gas-phase dissociation Rh(Me-amd)2 → Rh(Me-amd) + Me-amd, Me-amd: N,N'-dimethylacetamidinato | r2SCAN-D4//ωB97X-D3(BJ) (remark: not checked against measurements; a ground state's spin is unsure) | D_0 4.12 eV
interstitial C solute at the asymmetric Σ75 CSL boundary (3 $\bar{4}$ 0)/(2 $\bar{1}$1 10) (misorientation angle 52.2°) in CsCl-structure RuAl, number 40 of 125 candidate sites, most stable first, ranked by a machine-learned force field, solute areal density 0.75 nm⁻² | r2SCAN + Landauer transport (remark: this method missed its lab check on pure metals' clean boundaries; the solute changed the boundary's structure) | ΔRA relative to the clean boundary 0.258 fΩ m² | specific resistance (resistance × area) 1.60 fΩ m² | average probability that an electron coming from the (3 $\bar{4}$ 0) grain is reflected 68.4 % | average probability that an electron coming from the (2 $\bar{1}$1 10) grain is reflected 68.5 % | Landauer G/A 0.4285 ×10¹⁵ S/m²
alpha-alumina, Si replacing Al neighboring an O self-interstitial, charge-state-specific ground-state geometry | HSE06 (remark: not checked against measurements) | hydrostatic strain-induced shift in formation energy for charge state q = -1 at ΔV/V = -1.5%, with E$_F$ at the valence band maximum 177 meV | hydrostatic strain-induced shift in formation energy for charge state q = -1 at ΔV/V = +1.5%, with E$_F$ at the valence band maximum -180 meV | strain-induced shift in formation energy under -2% in-plane biaxial strain on (001), q = -1, E$_F$ = E$_{VBM}$ 489 meV | strain-induced shift in formation energy under +2% in-plane biaxial strain on (001), q = -1, E$_F$ = E$_{VBM}$ -698 meV | ΔE$_{form}$ (-1% strain, uniaxial stress ∥ [100], q = -1, E$_F$ at VBM, most stable orientation) 53 meV | ΔE$_{form}$ (+1% strain, uniaxial stress ∥ [100], q = -1, E$_F$ at VBM, most stable orientation) -146 meV
the gas-phase dissociation LaCl⁻ → La + Cl⁻ | ωB97M-V//ωB97X-D3(BJ) (remark: not checked against measurements; includes a large, rough spin-orbit shift; an atom's spin-orbit lowering may be too small) | energy change on dissociation at 0 K 2.42 eV
4H-silicon carbide [P6$_3$mc, no. 186], Be replacing C, charge-state-specific ground-state geometry | HSE06 (remark: not checked against measurements) | defect relaxation volume in charge state -1 at E$_F$ = E$_{VBM}$ 9.8 Å3 | V$_{rel}$ (q = -1, E$_F$ = CBM) 9.4 Å3 | biaxial strain coefficient of the formation energy ((001) plane, tensile strain positive) in charge state -1, Fermi energy at the valence-band maximum -173 meV/% | rate of change of the formation energy with uniaxial-stress tensile strain along [100], q = -1, Fermi energy at the valence band edge, lowest value over orientations -101 meV/% | max. dE_f/dε over orientations (uniaxial stress ∥ [100], tensile ε > 0, q = -1, E$_F$ = E$_{VBM}$) -3 meV/%
amorphous MoO$_3$, OH coverage 4.1 nm⁻² (native MoOx model), reaction O-H* + Hf(NMe2)4 → O-Hf(NMe2)3* + HNMe2 (Hf(NMe2)4 = tetrakis(dimethylamido)hafnium) at a full inhibitor layer of acetic acid (bound by AcOH + OH* → C2H3O2* + H2O; 4.1 per nm²), less one molecule per cell,, slab cell with a surface area of 1.46 nm² | rev-vdW-DF2//r2SCAN+rVV10 (remark: not checked against measurements; a structure isn't fully relaxed; one patch of a glass that a learned potential made; the reference layer relaxed to a lower form) | reaction energy including product desorption, relative to the separated reactants -1.78 eV
the gas-phase reaction [Ga(CF3)3]2 → 2 Ga(CF3)3 | PBE0-D3(BJ) (remark: the dimer is a loose pair) | ΔH$_{diss}$ at 298 K 67.3 kJ/mol | entropy of reaction, ΔS$_{rxn}$ (T = 298 K, P = 1 bar) 201 J/(mol K)
O-precovered Ru(0001) (0.25 ML, hcp sites, 2×2), Cl atom (bonded to Si, and to Ru of the surface) of intact adsorbed Si(nPr)Cl3, surface concentration Γ = 0.99 nm⁻² | PBEsol ΔSCF on r2SCAN+rVV10 geometries (remark: its lab check passed, but had no case like this; at best metastable, as a reacted form is lower) | chlorine 2p3/2 electron binding energy below the Fermi level after calibration against a single experimental peak 199.90 eV
solid W(C4H6F3O)4O (C4H6F3O has SMILES CC(C)([O-])C(F)(F)F), molecular solid, C2/c, 2 f.u. per primitive cell | r2SCAN+rVV10//rev-vdW-DF2 (remark: the same calculation in rev-vdW-DF2 missed its lab check on differences between like compounds) | E$_{sub}$ (no ZPE or thermal corrections) 143.5 kJ/mol | sublimation enthalpy ΔH$_{sub}$ at 298 K 139.4 kJ/mol
isolated neutral He–Y diatomic system, lowest electronic state found, interaction energy divided by the bare nuclear Coulomb repulsion | scalar-relativistic r2SCAN (remark: not checked against measurements) | φ(r = 0.7 Å) 0.0482 | φ(r = 0.8 Å) 0.0360 | φ(r = 0.9 Å) 0.0273 | φ(r = 1 Å) 0.0207 | φ(r = 1.1 Å) 0.0156 | φ(r = 1.2 Å) 0.0116
gas-phase reaction Ir(acac)(cod) → Ir(cyclo[CH2CH2CHCHCH2CHCHCH])(acac) + H, acac: acetylacetonate, cod: 1,5-cyclooctadiene | a collision-limit estimate on PBE0-D3(BJ) with Lindemann falloff (remark: not checked against measurements) | log10 of an upper bound on the rate constant in s⁻¹ at 300 °C, in 100 Pa of N$_2$ -15.8
thermal ALD of RhSi on Si-terminated MnP-type RhSi(011) (b < a < c) using RhCl3 followed by SiH4, doses: 10 Pa for 2 s then 100 Pa for 10 s, with 5 s purges | a mean-field microkinetic model on rev-vdW-DF2 (worse than guessing on published processes) (remark: this model missed its lab check; growth from the precursor alone may be false; some by-products' volatility is assumed; saturation is unsure, as dense layers rebuild the surface; by-products leave only because the model's crowding weakens their binding; self-limited growth, off the film's composition; growth may be false, as a reactant would probably just condense) | net Rh growth per cycle at 100 °C 2.3 atoms/nm² | net Si growth per cycle at 100 °C 1.0 atoms/nm²
gaseous PHBr⁺, singlet, cation of: bromohydridophosphorus | ωB97X-D3(BJ) | P–H separation 1.424 Å | P–Br separation 2.073 Å | Br-P-H bond angle 97 degrees
interstitial H in amorphous In-Ga-Zn-O with an In:Ga:Zn atomic ratio of 3:2:1, 174-atom supercell, sample 1, E$_F$ at the CBM, referenced to ½H$_2$ | r²SCAN (remark: a learned potential made the glass; not checked against measurements; includes a lasting rearrangement of the glass) | formation energy of the charge -1 defect at its most stable site as an OH group with two electrons trapped alongside 0.13 eV
gas-phase reaction Ga(NMe2) → GaH + MeN=CH2 | PBE0-D3(BJ) | transition-state imaginary wavenumber (magnitude) 116 cm-1 | length of the C-H bond being cleaved at the first-order saddle point 2.376 Å | length of the Ga-N bond being cleaved at the first-order saddle point 2.322 Å | TS Ga-H bond distance (bond being made) 1.695 Å
SiBr4 adsorbed on Ir(111), with a quarter layer of O in fcc hollows (2×2), coverage 0.98 per nm², reacted: split into SiBr2 (on Ir and O) and 2 × Br (on Ir), 2 Br-Si bonds opened | rev-vdW-DF2 (remark: not checked against measurements; other products may be lower) | ΔE$_{ads}$, reactive, from the gas phase (exothermic < 0) -3.08 eV